Calculated properties

B2GP-PLYP-D3(BJ)//ωB97X-D3(BJ) run on gaseous AlMe(OiPr), name: isopropoxo(methyl)aluminium (remark: not checked against measurements) finished: ionization energy without geometry relaxation = 7.16 eV, adiabatic ionization potential = 6.20 eV, vertical electron affinity EA_v = 0.74 eV, adiabatic electron affinity (EA_a) = 1.05 eV, VDE of the anion = 1.31 eV
transition-state theory on ωB97M-V//r²SCAN+rVV10 with a CCSD(T) cluster correction run on amorphous SiO2 surface bearing 4.1 OH groups per nm², reaction OH* + EtSH → SEt* + H2O (surface group's replacement), surface supercell of 1.45 nm² (remark: not checked against measurements; one patch of a glass that a learned potential made) finished: log₁₀ of the rate of crossing the barrier from the gas, per free site, in s⁻¹, at p = 1 Torr and T = 100 °C = -18.7, log₁₀ of the rate of crossing the barrier from the gas, per free site, in s⁻¹, at p = 1 Torr and T = 200 °C = -14.7, log₁₀ of the rate of crossing the barrier from the gas, per free site, in s⁻¹, at p = 1 Torr and T = 300 °C = -12.0, log₁₀ of the rate of crossing the barrier from the gas, per free site, in s⁻¹, at p = 1 Torr and T = 400 °C = -10.2, log10 of the surface reaction rate constant in s⁻¹, starting from the adsorbed state, at 100 °C = -16.1, log10 of the surface reaction rate constant in s⁻¹, starting from the adsorbed state, at 200 °C = -10.3
HSE06 on r²SCAN geometries run on amorphous In-Ga-Zn oxide (In:Ga:Zn = 2:1:2), O atom (bonded to 3 In and 1 Zn; 2.00 Å from the defect) at interstitial H (charge -1; as a hydroxyl; nearest metals Zn at 2.6 Å, In at 2.7 Å, In at 2.7 Å, Zn at 2.9 Å and In at 2.9 Å) (remark: such values missed their lab check; a learned potential made the glass; it may ionize in a larger cell; metals trap two of the electrons, and in HSE06 such forms are almost never as stable as charge +1) finished: C_Q(¹⁷O) = -3.06 MHz
RPBE//rev-vdW-DF2 run on CHC adlayer on the Al/Sc-terminated Al3Sc(111) surface, A = 1.16 nm² (remark: not checked against measurements; the surface itself rearranges; may be far too high, as forms that rebuild the surface were set aside) finished: E_form per adsorbate (mean, 10.3 nm⁻², reference states CH4(g), H2(g)) = 4.29 eV
rev-vdW-DF2 run on surface step Si3H8* + Cl* ⟶ SiH3SiH2SiH2* + HCl* on tetragonal MoSi2(112) terminated by Si (remark: not checked against measurements) finished: ΔE_rxn (species adsorbed separately) = 0.59 eV
r²SCAN on r²SCAN+rVV10 geometries run on hydroxyl-covered monoclinic HfO2(001) with a bridging OH density of 7.6 × 10¹⁴ cm⁻², surface O atom (bonded to 2 Hf, and to Hf of the adsorbate; 0.7 Å below the adsorbate-free surface's top heavy atom) beside the adsorbed product of the step O-H* + HfCl4 → O-HfCl3* + HCl, 0.95 nm⁻² coverage (remark: the product may have lower forms) finished: O Bader charge (ground state) = -1.32 e, Q_Bader of O (final state, incl. core-hole charge) = -0.80 e
harmonic transition-state theory on RPBE//rev-vdW-DF2 run on decomposition of CH3OH* to CH2OH* + H* on the (10-15) surface of ruthenium precovered with ethylbenzene at 1.8 molecules per square nanometer, 1.69 nm² cell, PhEt: ethylbenzene (remark: any barrier to entering the layer is left out) finished: log10 γ (reaction probability per gas-phase collision with the surface, no blocking by the layer, 300 °C) = -10.4
r²SCAN+rVV10 run on perovskite compound GdScO3, P21/m film in (001) orientation, strained +1% along both in-plane directions, a ≤ b in the pseudocubic basis (remark: this method missed its lab check; r2SCAN+rVV10 missed a lab check of how strain shifts anatase's soft mode) finished: frequency of the a-polarised soft phonon = 170 cm⁻¹, soft-mode frequency along the b axis = 126 cm⁻¹, soft-mode wavenumber along c = 170 cm⁻¹, Δε_soft/ε_ion along a = 0.29, soft-mode fraction of the ionic dielectric tensor component ε_ion,bb = 0.58, soft-mode share of the c-axis lattice permittivity = 0.24